Computed values

PET-OMAD-S+D3(BJ) (machine-learned potential) run on AlSb (F-43m), (110) surface, 6.5 Å film finished: surface energy per unit area = 0.86 J m⁻²
DFT (LDA) run on ZrSnS4 (P3m1), N substituting for S (site 3 of 8), 1 in 24 finished: highest spin moment of any atom = 0.791 μB
DFT (PBE) run on Fe2CoNi (P4/mmm), (110)-oriented surface, 4.1-Å-thick slab finished: D(E) averaged from about 0.2 eV below to about 0.2 eV above E_F = 0.752 states/eV per atom, spin polarisation in the vicinity of the Fermi level = -61.63 %, highest spin moment of any atom = 2.928 μB
DFT (PBEsol) run on KCoNiIn9 (P-6m2) finished: density = 7.150 g/cm3, avg. NN distance r_NN = 2.769 angstrom, lattice parameter along the a axis = 8.650 angstrom, length of lattice vector c = 4.266 angstrom, mean interatomic distance between cobalt and its 9 nearest neighbouring atoms = 2.709 angstrom, mean interatomic distance between nickel and its 9 nearest neighbouring atoms = 2.731 angstrom
DFT (PBE) run on Hf2ZrCN2 (P3m1), neutral Hf vacancy (next to 3 C and 3 N), 24-atom cell, from the pure elements finished: defect formation energy = 4.53 eV
rVV10 run on WMoO6 (Pm), sheet, 1 layer thick finished: hole effective mass m_h* harmonically averaged over directions = 1.219 m0
DFT (r2SCAN) run on Pb2GeSi5 (Cmm2) finished: D(E) averaged from about 0.4 eV below to about 0.4 eV above E_F = 0.064 states/eV per atom
DFT (PBEsol) run on full-Heusler TiFe2Sn, (110)-oriented surface, 4.2-Å-thick slab (remark: doubtful) finished: surface energy per unit area = 2.00 J m⁻²
PBE0@PBE run on LaYO3 (P21/m), (010) surface, 7.5 Å film finished: calculated min. direct gap = 5.263 eV
r2SCAN+D3(BJ) run on HfSiTe (hafnium silicon telluride) (P4/nmm), neutral tellurium vacancy (V_Te), 24-atom simulation cell finished: D(E) averaged from about 0.4 eV below to about 0.4 eV above E_F = 0.335 states/eV per atom
DFT (PBE) run on body-centered cubic lithium, lanthanum at a substitutional site (La_Li), on 1 of 54 sublattice sites finished: D(E) averaged from about 0.4 eV below to about 0.4 eV above E_F = 0.532 states/eV per atom
r2SCAN+rVV10 run on WMoTe4, Sb substituting for Mo in a sheet, 1 in 6 finished: D(E) averaged from about 0.4 eV below to about 0.4 eV above E_F = 0.288 states/eV per atom
HSEsol run on Na4Li2MnBrCl7 (Pmm2), near configuration finished: calculated largest E_g near the Fermi energy = 5.006 eV, calculated E_gap (HOMO-LUMO) = 5.006 eV, net μ_spin per cell = 10 μB, highest spin moment of any atom = 4.500 μB
DFT (LDA) run on α-GeSe (Pnma), sheet, 2 layers finished: cleavage energy = 0.46 J m⁻²
DFT (PBE) run on Au3Mg2 (P-3m1) finished: D(E) averaged from about 0.4 eV below to about 0.4 eV above E_F = 0.327 states/eV per atom
rSCAN run on MoSi3C4 (P3m1), P substituting for C (site 4 of 4), 1 in 16 (remark: doubtful: it includes the strain energy of another functional's geometry) finished: substitution energy E_sub = 1.50 eV
MACE-MPA-0 (machine-learned potential) run on Si6C5Ge (P1), substitutional bismuth on the germanium site (Bi_Ge), on 1 of 4 sublattice sites finished: substitution energy E_sub = 2.88 eV
DFT (PBEsol) run on zinc-blende CdSe (F-43m) finished: shear modulus (VRH average) = 15.61 GPa, VRH Young's modulus = 42.62 GPa, stiffness matrix element C11 = 64.57 GPa, stiffness matrix element C12 = 46.56 GPa, stiffness matrix element C44 = 22.57 GPa, maximum zone-centre vibrational frequency of the computational cell = 183.5 1/cm; vs experiment: CdSe (F-43m): Young's modulus = 53 GPa (film, on GaSb (211)B substrate, nanoindentation); CdSe (P63mc): shear modulus = 15 GPa (polycrystal, 298 K)
AM05 run on CdZnO2 (P3m1), neutral cadmium vacancy (V_Cd), 36-atom simulation cell finished: net μ_spin per cell = 1.924 μB, highest spin moment of any atom = 0.341 μB
DFT (PBE) run on CdZnTe2 (R3m), (11-20)-oriented surface, 4.5-Å-thick slab finished: E_vac − E_CBM = 3.34 eV
DFT (r2SCAN) run on Sr2ZrTiO6 (I4/m) finished: calculated energy band gap = 3.11 eV
PBE+D3(BJ) run on WMo3Se8 (Pmm2), neutral selenium vacancy (V_Se) (site 4 of 4), 24-site supercell, all Δμ = 0 relative to the elemental phases finished: defect formation energy = 3.21 eV
MS2 run on 2H-tungsten diselenide, substitutional phosphorus on the selenium site (P_Se), on 1 of 16 sublattice sites finished: calculated largest E_g near the Fermi energy = 0.632 eV, calculated E_gap (HOMO-LUMO) = 0.000 eV; vs experiment: undoped WSe2 (2H, P63/mmc): band gap = 1.2 eV (bulk, indirect)
DFT (PBE) run on Ti2TaVO8 (P1) finished: density = 5.733 g/cm3, avg. NN distance r_NN = 1.921 angstrom, lattice parameter along the a axis = 4.680 angstrom, cell parameter along the b axis = 5.564 angstrom, length of lattice vector c = 5.574 angstrom, mean interatomic distance between vanadium and its 6 nearest neighbouring atoms = 2.004 angstrom